Simulation summary

Compound & System & Method & Remark & Infrared intensity per cell for polarization perpendicular to the surface [km/mol] \\
\hline
hydroxylated α-cristobalite SiO$_{2}$(101) (single silanols, 4.9 OH/nm²) & band of the O-H stretch of hydrogen-bonded OH bonded to Si (one mode per cell) at the reacting site after the step O-MoCl3(OH)* + H2O → O-MoCl2(OH)2* + HCl (earlier: MoCl5 binds at O-H and loses Cl as HCl, then H2O replaces the grafted group's Cl with OH, releasing HCl), cell covering 1.6 square nanometres & PBEsol & not checked against measurements; the product may have lower forms & 210 \\